DFT results

When C8H8CoN4O2S2 in P2_1/c, no. 14 is calculated with r2SCAN+rVV10, the vib. free energy (50 K) is 179 meV atom⁻¹, the vib. free energy (100 K) is 178 meV atom⁻¹, the vib. free energy (200 K) is 171 meV atom⁻¹, the vib. free energy (298 K) is 159 meV atom⁻¹, the vib. free energy (600 K) is 101 meV atom⁻¹ and the vib. free energy (1000 K) is -17 meV atom⁻¹. We ran r2SCAN+U on SrMn2F6 in P-31m, no. 162 and found that its vib. free energy (50 K) is 42 meV atom⁻¹, its vib. free energy (100 K) is 39 meV atom⁻¹, its vib. free energy (200 K) is 24 meV atom⁻¹, its vib. free energy (298 K) is -1 meV atom⁻¹, its vib. free energy (600 K) is -117 meV atom⁻¹ and its vib. free energy (1000 K) is -329 meV atom⁻¹. We ran r²SCAN on zirconia (ZrO2) in P4_2/nmc, no. 137 and found that its vib. free energy (50 K) is 68 meV atom⁻¹, its vib. free energy (100 K) is 67 meV atom⁻¹, its vib. free energy (200 K) is 59 meV atom⁻¹, its vib. free energy (298 K) is 43 meV atom⁻¹, its vib. free energy (600 K) is -40 meV atom⁻¹ and its vib. free energy (1000 K) is -206 meV atom⁻¹. We ran r2SCAN+rVV10 on C14H14MnN2O5S2 in C2/c and found that its vib. free energy (50 K) is 194 meV atom⁻¹, its vib. free energy (100 K) is 193 meV atom⁻¹, its vib. free energy (200 K) is 187 meV atom⁻¹, its vib. free energy (298 K) is 177 meV atom⁻¹, its vib. free energy (600 K) is 126 meV atom⁻¹ and its vib. free energy (1000 K) is 19 meV atom⁻¹. We ran r²SCAN on Ba3CrN3 in P6_3/m, no. 176 and found that its vib. free energy (50 K) is 48 meV atom⁻¹, its vib. free energy (100 K) is 44 meV atom⁻¹, its vib. free energy (200 K) is 26 meV atom⁻¹, its vib. free energy (298 K) is -2 meV atom⁻¹, its vib. free energy (600 K) is -126 meV atom⁻¹ and its vib. free energy (1000 K) is -347 meV atom⁻¹. When LiFePO4 in Cmcm is calculated with r2SCAN+U, the vib. free energy (50 K) is 86 meV atom⁻¹, the vib. free energy (100 K) is 85 meV atom⁻¹, the vib. free energy (200 K) is 78 meV atom⁻¹, the vib. free energy (298 K) is 65 meV atom⁻¹, the vib. free energy (600 K) is -8 meV atom⁻¹ and the vib. free energy (1000 K) is -156 meV atom⁻¹. When bct triiron boride is calculated with r²SCAN, the vib. free energy (50 K) is 53 meV atom⁻¹, the vib. free energy (100 K) is 52 meV atom⁻¹, the vib. free energy (200 K) is 42 meV atom⁻¹, the vib. free energy (298 K) is 24 meV atom⁻¹, the vib. free energy (600 K) is -72 meV atom⁻¹ and the vib. free energy (1000 K) is -256 meV atom⁻¹. We ran r²SCAN on Ca3NF3 in Pm-3m and found that its vib. free energy (50 K) is 47 meV atom⁻¹, its vib. free energy (100 K) is 45 meV atom⁻¹, its vib. free energy (200 K) is 34 meV atom⁻¹, its vib. free energy (298 K) is 14 meV atom⁻¹, its vib. free energy (600 K) is -89 meV atom⁻¹ and its vib. free energy (1000 K) is -283 meV atom⁻¹. We ran r²SCAN on zircon-type holmium orthovanadate and found that its vib. free energy (50 K) is 72 meV atom⁻¹, its vib. free energy (100 K) is 70 meV atom⁻¹, its vib. free energy (200 K) is 60 meV atom⁻¹, its vib. free energy (298 K) is 43 meV atom⁻¹, its vib. free energy (600 K) is -44 meV atom⁻¹ and its vib. free energy (1000 K) is -214 meV atom⁻¹. We ran r2SCAN+U on barium manganese niobate (Ba3MnNb2O9) in P-3m1, no. 164 and found that its vib. free energy (50 K) is 54 meV atom⁻¹, its vib. free energy (100 K) is 52 meV atom⁻¹, its vib. free energy (200 K) is 39 meV atom⁻¹, its vib. free energy (298 K) is 18 meV atom⁻¹, its vib. free energy (600 K) is -86 meV atom⁻¹ and its vib. free energy (1000 K) is -280 meV atom⁻¹. When Ag2MgGeO4 in I-4, no. 82 is calculated with r²SCAN, the vib. free energy (50 K) is 58 meV atom⁻¹, the vib. free energy (100 K) is 54 meV atom⁻¹, the vib. free energy (200 K) is 38 meV atom⁻¹, the vib. free energy (298 K) is 14 meV atom⁻¹, the vib. free energy (600 K) is -97 meV atom⁻¹ and the vib. free energy (1000 K) is -299 meV atom⁻¹. We ran r²SCAN on CaCrTeO6 in P-31c, no. 163 and found that its vib. free energy (50 K) is 74 meV atom⁻¹, its vib. free energy (100 K) is 73 meV atom⁻¹, its vib. free energy (200 K) is 65 meV atom⁻¹, its vib. free energy (298 K) is 51 meV atom⁻¹, its vib. free energy (600 K) is -27 meV atom⁻¹ and its vib. free energy (1000 K) is -185 meV atom⁻¹.